Simulation summary

PBEsol gives the band of the wag of OH2 bonded to Mg (mixed with the rock of OH2 bonded to Mg; skeletal bend at Si bonded to four O; one mode per cell) at the reacting site before the step Mg-O-H* + HfCl4 → Mg-O-HfCl3* + HCl (earlier: MgCp2 binds at O-H and loses Cp as CpH, then H2O replaces the grafted group's Cp with OH, releasing CpH) on OH-terminated α-cristobalite SiO₂(101) with 4.9 single Si-OH groups per nm² (1.6 nm² supercell) (remark: such values missed their lab check in r2SCAN+rVV10; other bonds also changed, which the equation doesn't show) a harmonic wavenumber of 913 cm-1.
rev-vdW-DF2 gives the band of the C-H stretch of CH bonded to two C and two W (mixed with the C-H stretch of CH bonded to two C and W; 2 modes per cell) at the reacting site after the step RuCp2 → Ru(C5H5)* + C5H5* on bare tungsten (110) substrate (1.1 nm² supercell) (remark: such values missed their lab check in r2SCAN+rVV10; the product may have lower forms) a harmonic wavenumber (intensity-weighted mean) of 3081 cm-1.
RPBE at r2SCAN's lattice gives a complex of silicon substituting for hafnium and carbon substituting for oxygen in ordered Hf₀.₅Zr₀.₅O₂ (space group Pc) (polar orthorhombic phase, Hf and Zr in alternate (001) planes, charge -2, at a 4-fold site of O, C1 symmetry, local vibrational mode: the 3rd highest of 3) (remark: its lab check passed, but had no case like this; the structure may be metastable in r2SCAN; may lie within the host's longitudinal optical band) a harmonic wavenumber of 778 cm-1.
rev-vdW-DF2 predicts that the band of the bend of GeH bonded to three Ge (4 modes per cell) beside the reacting site before the step BH3(g) → BH2* + H* (at two bonded surface atoms (bare Ge and bare Ge)) on otherwise H-covered Ge(110) (1.4 nm² cell) has a harmonic wavenumber (intensity-weighted mean) of 545 cm-1.
RPBE at r2SCAN's lattice gives a complex of silicon substituting for aluminum and carbon substituting for nitrogen in aluminum nitride AlN (charge 0, Cs symmetry, local vibrational mode: the only one, shared by the defect's Si and C) a harmonic wavenumber of 945 cm-1.
PBEsol gives the band of the antisymmetric Si-C stretch of CH3 bonded to Si (mixed with the rock of CH3 bonded to Si; one mode per cell) at the reacting site after the step SiMe3(NMe2) → SiMe3* + NMe2* on bare copper (110) substrate (1.1 nm² supercell) (remark: such values missed their lab check in r2SCAN+rVV10; the product may have lower forms) a harmonic wavenumber of 647 cm-1.
r2SCAN+rVV10 gives a gain peak (mostly the C-O stretch of CO bonded to Mo; the higher in wavenumber of 2 such) in the infrared difference spectrum (after less before, reacting groups only, field normal to the surface, 20 cm-1 line width) of the step Mo(CO)6 → Mo(CO)5* + CO* on bare aluminum (111) substrate (1.1 nm² supercell) (remark: such values missed their lab check in r2SCAN+rVV10; the product may have lower forms) a harmonic wavenumber of 2104 cm-1.
HSE06 at r2SCAN's lattice predicts that nitrogen substituting for sulfur in sphalerite (ZnS) (charge -1, Td symmetry, local vibrational mode: the highest of 2, 3-fold degenerate) has a harmonic wavenumber (64-site cell, one k-point) of 575 cm-1.
PBEsol gives the band of the C-H stretch of CH3 bonded to Si (one mode per cell) at the reacting site after the step SiMe3Cl → SiMe3* + Cl* on bare (1̄11) surface of monoclinic HfO₂ (1.3 nm² supercell) (remark: such values missed their lab check in r2SCAN+rVV10; the product may have lower forms) a harmonic wavenumber of 2991 cm-1.
PBEsol gives the band of the rock of CH3 bonded to Si (the 3rd highest in wavenumber of 3 such; one mode per cell) at the reacting site before the step SiMe3* → SiMe2* + Me* (earlier: SiMe3(NMe2) dissociates at its bond to NMe2) on bare iridium (111) substrate (1.0 nm² supercell) (remark: such values missed their lab check in r2SCAN+rVV10) a harmonic wavenumber of 634 cm-1.
r2SCAN+rVV10 gives the band of the scissor of NH2 bonded to Si (one mode per cell) at the reacting site before the step N-HfCl3* + N2H4 → N-HfCl2(NHNH2)* + HCl (earlier: HfCl4 binds at N-H and loses Cl as HCl) on β-Si3N4(0001) with 6.0 NH2 and 6.0 NH per nm² (1.5 nm² cell) (remark: such values missed their lab check in r2SCAN+rVV10) a harmonic wavenumber of 1554 cm-1 and a harmonic wavenumber with D in place of H of 1170 cm-1.
rev-vdW-DF2 gives the band of the rock of CH3 bonded to C (mixed with the twist of CH2 bonded to C and three Mo; the lower in wavenumber of 2 such; one mode per cell) at the reacting site before the step Et* + H* → C2H6 (earlier: C2H6 dissociates at a bond to H) on bare molybdenum (110) substrate (1.1 nm² supercell) (remark: such values missed their lab check in r2SCAN+rVV10) a harmonic wavenumber of 922 cm-1.